Computed values

AlLa2Ru2 (Immm) by r²SCAN → formation energy -0.41 eV/atom
Fe2Na2OSe2 (I4/mmm) by HSE06 (remark: doubtful: it includes the strain energy of another functional's geometry) → formation energy -1.17 eV/atom
ordered K1.5Rb0.5CuAuCl2Br4 (P-4m2) by PBEsol → formation energy -1.04 eV/atom
ordered GaP0.2As0.4Sb0.4 (I-4m2) by HSE06 → formation energy -0.34 eV/atom
AlO4Sr2 (I4/mmm) by r²SCAN → formation energy -2.90 eV/atom
CoGeNi (Pmc21) by r²SCAN → formation energy -0.10 eV/atom
ordered Sr0.5Ca0.5RhGe (P4mm) by PET-OMAD-S (machine-learned potential) → formation energy -0.76 eV/atom
Y4Sc3 (I4/mmm) by PET-OMAD-S (machine-learned potential) → formation energy 0.06 eV/atom
Li2MgS2Se2Zr (P2/m) by PBEsol → formation energy -1.39 eV/atom
Al2As5Ga3InP (Cm) by r²SCAN → formation energy -0.50 eV/atom
W3SiGe5 (C2) by PET-OMAD-S (machine-learned potential) → formation energy -0.03 eV/atom
Pt2Si3W (Pmc21) by MS0 → formation energy -0.44 eV/atom
V2MoGe2 (P4/mbm) by PET-OMat-S (machine-learned potential) → formation energy -0.16 eV/atom
AlBa2Pt2 (R-3m) by r²SCAN → formation energy -0.85 eV/atom
Mn4Nb5Ru (P4/mmm) by MACE-MPA-0 (machine-learned potential) → formation energy -0.16 eV/atom
Nb2Te (P4/nmm) by PET-OMat-S (machine-learned potential) (remark: doubtful: it includes the strain energy of another functional's geometry) → formation energy -0.28 eV/atom
alpha″-Fe8N by PBEsol → formation energy -0.05 eV/atom; vs experiment: Fe8N (phase not stated): formation enthalpy -11.286 kJ/mol (298 K)
Ta6Al7 (R-3m) by PBEsol → formation energy -0.24 eV/atom
ordered GaTe0.5Se0.5 (P3m1) by rev-vdW-DF2 → formation energy -0.42 eV/atom
BiSbSeTe2 (P2/m) by r²SCAN+D3(BJ) → formation energy -0.27 eV/atom
tantalum(IV) telluride (R3m), 2D sheet, 1-layer-thick film by PET-OMAD-S (machine-learned potential) (remark: doubtful: it includes the strain energy of another functional's geometry) → formation energy -0.32 eV/atom
CaPtSi (Pnma) by r²SCAN → formation energy -1.01 eV/atom
NiRb2Sb2 (Cmcm) by r²SCAN+rVV10 → formation energy -0.42 eV/atom
NNiSiY (P4/nmm) by r²SCAN+rVV10 → formation energy -1.30 eV/atom